Computed values

With RPBE//rev-vdW-DF2, we obtain for the reaction HCOOH* → CHOH* + O* on Ru(0001) precovered with 2.5 acac per nm² (1.59 nm² cell, acac: acetylacetonate) (remark: the clean surface's cell may differ in width) an energy of the transition state less that on the clean surface, both relative to the gas of 0.28 eV.
With rev-vdW-DF2, we obtain for the reaction MoCl5* + Si* → MoCl4* + SiCl* on Mo(321) precovered with 5.4 Si per nm² (1.11 nm² cell) (remark: this method missed its lab check on clean surfaces' barriers; the clean surface was searched harder than the layer; the clean surface's value is doubtful; the top lies below the separated reactants or products) an energy of the transition state less that on the clean surface, both relative to the gas of 1.72 eV.
Calculations on the Ir(111) surface step CH3CH(CH3)OH(a) → CH3CH(CH2)OH(a) + H(a) (1.9 MeCp/nm² preadsorbed) (slab area 1.61 × 10⁻¹⁴ cm² per cell) with RPBE//rev-vdW-DF2 (remark: it binds differently on the clean surface; the clean surface's cell may differ in width) yield an energy of the transition state less that on the clean surface, both relative to the gas of 0.69 eV.